{"compound": "Ti substituting for Sc at the coincidence interface of Al3Sc(111) with N-terminated TiN(111)", "system": "one solute atom per 0.87 nm², matched at 1:4 surface cells, rotated by 0°, TiN strained by -3.4% and -3.4%", "method": "RPBE", "remark": "the same calculation in r2SCAN missed its lab check; an idealized interface, with no sites tried inside the TiN; the conductor would break within itself first", "Rice-Wang change in the work of separation per solute atom (negative if embrittling) (solute on the Al3Sc fracture surface) [eV]": -0.19}
{"compound": "Ti substituting for Si at the Σ5 (310)[001] symmetric tilt grain boundary in fluorite CoSi2", "system": "one solute atom per 0.89 nm²", "method": "r²SCAN", "remark": "not checked against measurements; the host has moments that may be an artifact; the fracture surfaces are metastable", "Rice-Wang change in the work of separation per solute atom (negative if embrittling) (solute left where the cleavage finds it) [eV]": 0.48, "change in the work of separation per area (solute left where the cleavage finds it) [J/m²]": 0.09, "free-surface segregation energy from a substitutional site in bulk CoSi2 (negative if bound) (solute left where the cleavage finds it) [eV]": -0.91}
{"compound": "Co on the Si site at the (011) twin boundary in MnP-type NiSi", "system": "A = 0.66 nm² per solute", "method": "RPBE", "remark": "not checked against measurements", "Rice-Wang change in the work of separation per solute atom (negative if embrittling) (solute at its most stable site on either fracture surface) [eV]": -0.14}
{"compound": "Ta dopant at the coincidence-site-lattice interface between Cu(111) and two stacked graphene sheets", "system": "one solute in every 0.66 nm², 12:13 surface cells coincident, 16.1° twist, graphene lattice strained by -1.5% and -1.5%", "method": "r2SCAN+rVV10", "remark": "the same calculation in r2SCAN missed its lab check; an idealized interface, with no sites tried inside the graphene", "Rice-Wang change in the work of separation per solute atom (negative if embrittling) (solute on the Cu fracture surface) [eV]": -0.01, "change in the work of separation per area (solute on the Cu fracture surface) [J/m²]": 0.00}
{"compound": "Mn substituting for Ni at the coincidence interface of NiAl(110) with bcc Ta(110)", "system": "one solute atom per 0.70 nm², matched at 2:3 surface cells, rotated by 0°, Ta strained by 0.1% and 0.1%", "method": "GGA-PBEsol", "remark": "the same calculation in r2SCAN missed its lab check; an idealized interface, with no sites tried inside the Ta; the conductor would break within itself first", "Rice-Wang change in the work of separation per solute atom (negative if embrittling) (solute on the Ta fracture surface) [eV]": 1.19}
{"compound": "Ge at the Σ11 (113)[1-10] STGB in bcc Mo", "system": "A = 0.99 nm² per solute", "method": "r²SCAN", "remark": "only its sign was checked against measurements", "Rice-Wang change in the work of separation per solute atom (negative if embrittling) (solute at its most stable site on either fracture surface) [eV]": -1.06, "change in the work of separation per area (solute at its most stable site on either fracture surface) [J/m²]": -0.17}
{"compound": "silver segregated at the Cu(111)∥Mo(110) coincidence interface", "system": "Γ = 1/1.11 atoms/nm², 10:8 interface supercell, twisted by 5.3°, Mo lattice strained 0.3% and -1.7%", "method": "r²SCAN", "remark": "this method missed its lab check; an idealized interface, with no sites tried inside the Mo; the conductor would break within itself first", "Rice-Wang change in the work of separation per solute atom (negative if embrittling) (solute on the Cu fracture surface) [eV]": -0.52, "change in the work of separation per area (solute on the Cu fracture surface) [J/m²]": -0.08}
{"compound": "Re dopant at the coincidence-site-lattice interface between Mo(110) and two stacked graphene sheets", "system": "one solute in every 1.12 nm², 16:22 surface cells coincident, 6.2° twist, graphene lattice strained by -0.1% and -2.6%", "method": "r2SCAN+rVV10", "remark": "the same calculation in r2SCAN missed its lab check; an idealized interface, with no sites tried inside the graphene", "Rice-Wang change in the work of separation per solute atom (negative if embrittling) (solute on the graphene fracture surface) [eV]": 7.66, "change in the work of separation per area (solute on the graphene fracture surface) [J/m²]": 1.10}
{"compound": "bcc Ta Σ5 (310)[001] symmetrical tilt grain boundary with Cu impurity", "system": "A = 1.04 nm² per solute", "method": "r²SCAN", "remark": "only its sign was checked against measurements; the host has moments that may be an artifact; the cut leaves faces that lie above the crystal's plain ones", "Rice-Wang change in the work of separation per solute atom (negative if embrittling) (solute at its most stable site on either fracture surface) [eV]": -0.51, "change in the work of separation per area (solute at its most stable site on either fracture surface) [J/m²]": -0.08}
{"compound": "Cl substituted for Ni at the coincidence interface of bilayer graphene on Pnma NiSi(010)", "system": "one solute in every 1.13 nm², 4:21 surface cells coincident, 12.6° twist, graphene lattice strained by 2.4% and 1%", "method": "rev-vdW-DF2", "remark": "the same calculation in r2SCAN missed its lab check; an idealized interface, with no sites tried inside the graphene", "Rice-Wang change in the work of separation per solute atom (negative if embrittling) (solute on the NiSi fracture surface) [eV]": -0.99}
{"compound": "silver at the coincidence-lattice interface of ruthenium (0001) with the nitrogen-terminated (111) face of TiN", "system": "one solute atom per 1.01 nm², with TiN strained 0.3% and 0.3% to fit a 16:13 surface-cell match at 13.9° rotation", "method": "RPBE", "remark": "the same calculation in r2SCAN missed its lab check; an idealized interface, with no sites tried inside the TiN", "Rice-Wang change in the work of separation per solute atom (negative if embrittling) (solute on the TiN fracture surface) [eV]": -0.81}
{"compound": "interstitial C at the coincidence interface of IrAl(110) with O-terminated α-quartz SiO2(0001)", "system": "one solute atom per 1.27 nm², with SiO2 strained 1.4% and -0.6% to fit a 10:6 surface-cell match at 0° rotation", "method": "GGA-PBEsol", "remark": "the same calculation in r2SCAN missed its lab check; an idealized interface, with no sites tried inside the SiO2; the partner has distorted; the conductor would break within itself first; the fracture surfaces are metastable; the bare oxygen-rich face may have a lower form", "Rice-Wang change in the work of separation per solute atom (negative if embrittling) (solute on the IrAl fracture surface) [eV]": 0.88}
{"compound": "silver at the coincidence-lattice interface between the (110) face of Mo and the (001) face of TiN", "system": "one solute atom per 0.84 nm², with TiN strained -1.9% and -4.1% to fit a 12:10 surface-cell match at 26.2° rotation", "method": "RPBE", "remark": "the same calculation in r2SCAN missed its lab check; an idealized interface, with no sites tried inside the TiN; the fracture surfaces are metastable", "Rice-Wang change in the work of separation per solute atom (negative if embrittling) (solute on the TiN fracture surface) [eV]": 0.32}
{"compound": "Mn_Si substitutional defect at the (101) twin boundary in C54-type TiSi2", "system": "one solute per 0.80 nm² of boundary, lattice parameters ordered a < b < c", "method": "r²SCAN", "remark": "not checked against measurements; the host has moments that may be an artifact", "Rice-Wang change in the work of separation per solute atom (negative if embrittling) (solute left where the cleavage finds it) [eV]": -0.60, "change in the work of separation per area (solute left where the cleavage finds it) [J/m²]": -0.12, "free-surface segregation energy from a substitutional site in bulk TiSi2 (negative if bound) (solute left where the cleavage finds it) [eV]": -1.38}
{"compound": "tin atom replacing aluminum at the Σ3 [1-10](111) symmetric tilt grain boundary in RuAl of CsCl type", "system": "A = 0.62 nm² per solute", "method": "r²SCAN", "remark": "not checked against measurements; the fracture surfaces are metastable", "Rice-Wang change in the work of separation per solute atom (negative if embrittling) (solute at its most stable site on either fracture surface) [eV]": -1.32, "change in the work of separation per area (solute at its most stable site on either fracture surface) [J/m²]": -0.34, "free-surface segregation energy from a substitutional site in bulk RuAl (negative if bound) (solute at its most stable site on either fracture surface) [eV]": -1.61}
{"compound": "molybdenum segregated at the Cu(111)∥Ru(0001) coincidence interface", "system": "Γ = 1/0.72 atoms/nm², 13:12 interface supercell, twisted by 16.1°, Ru lattice strained -2.7% and -2.7%", "method": "RPBE", "remark": "the same calculation in r2SCAN missed its lab check; an idealized interface, with no sites tried inside the Ru; the conductor would break within itself first", "Rice-Wang change in the work of separation per solute atom (negative if embrittling) (solute on the Cu fracture surface) [eV]": 1.10}
{"compound": "Pt-doped Cu Σ5 (210)[001] symmetric tilt grain boundary (fcc)", "system": "A = 0.86 nm² per solute", "method": "RPBE", "remark": "only its sign in r2SCAN was checked against measurements", "Rice-Wang change in the work of separation per solute atom (negative if embrittling) (solute at its most stable site on either fracture surface) [eV]": 0.15}
{"compound": "Mg at the Σ3 (112)[1-10] symmetric tilt grain boundary in bcc W", "system": "one solute atom per 0.74 nm²", "method": "RPBE", "remark": "only its sign in r2SCAN was checked against measurements", "Rice-Wang change in the work of separation per solute atom (negative if embrittling) (solute left where the cleavage finds it) [eV]": -1.59}
{"compound": "W on the Ni sublattice at the Σ5 (210)[001] symmetric tilt GB of NiSi2 with the fluorite structure", "system": "A = 1.30 nm² per solute", "method": "GGA-PBEsol", "remark": "not checked against measurements; the cut leaves faces that lie above the crystal's plain ones", "Rice-Wang change in the work of separation per solute atom (negative if embrittling) (solute left where the cleavage finds it) [eV]": 1.24}
{"compound": "Ge-doped (10-13)[1-210] symmetric tilt GB in hcp Ru", "system": "A = 0.67 nm² per solute", "method": "r²SCAN", "remark": "only its sign was checked against measurements; the host has moments that may be an artifact", "Rice-Wang change in the work of separation per solute atom (negative if embrittling) (solute at its most stable site on either fracture surface) [eV]": -1.49, "change in the work of separation per area (solute at its most stable site on either fracture surface) [J/m²]": -0.36}
{"compound": "Cu(111)/Si-terminated 3C-SiC(111) coincidence interface containing Ga", "system": "one solute atom per 0.72 nm², with SiC strained -1.4% and -1.4% to fit a 13:9 surface-cell match at 13.9° rotation", "method": "r²SCAN", "remark": "this method missed its lab check; an idealized interface, with no sites tried inside the SiC; the conductor would break within itself first; includes a transfer of charge that parted faces wouldn't have", "Rice-Wang change in the work of separation per solute atom (negative if embrittling) (solute on the SiC fracture surface) [eV]": -0.98, "change in the work of separation per area (solute on the SiC fracture surface) [J/m²]": -0.22}
{"compound": "Mg at the coincidence interface of Mo(110) with N-terminated wurtzite AlN(000-1)", "system": "one solute atom per 0.84 nm², matched at 6:5 surface cells, rotated by 19.5°, AlN strained by 1.4% and -0.6%", "method": "RPBE", "remark": "the same calculation in r2SCAN missed its lab check; an idealized interface, with no sites tried inside the AlN; includes a transfer of charge that parted faces wouldn't have", "Rice-Wang change in the work of separation per solute atom (negative if embrittling) (solute on the AlN fracture surface) [eV]": -3.29}
{"compound": "Sb substituted for Si at the coincidence heterointerface between (110)-oriented tetragonal MoSi2 and (110)-oriented bcc Ta", "system": "Γ = 1/1.06 atoms/nm², 3:7 interface supercell, twisted by 24.7°, Ta lattice strained 1.4% and -3.1%", "method": "GGA-PBEsol", "remark": "the same calculation in r2SCAN missed its lab check; an idealized interface, with no sites tried inside the Ta; the conductor would break within itself first", "Rice-Wang change in the work of separation per solute atom (negative if embrittling) (solute on the MoSi2 fracture surface) [eV]": -1.87}
{"compound": "Cu replacing Ni at the coincidence interface joining the Si-terminated (111) face of NiSi2 to the N-terminated (111) face of TiN", "system": "one solute atom per 0.88 nm², with TiN strained -2.8% and -2.8% to fit a 7:12 surface-cell match at 10.9° rotation", "method": "r²SCAN", "remark": "this method missed its lab check; an idealized interface, with no sites tried inside the TiN; the conductor would break within itself first; the fracture surfaces are metastable", "Rice-Wang change in the work of separation per solute atom (negative if embrittling) (solute on the NiSi2 fracture surface) [eV]": -0.55, "change in the work of separation per area (solute on the NiSi2 fracture surface) [J/m²]": -0.10}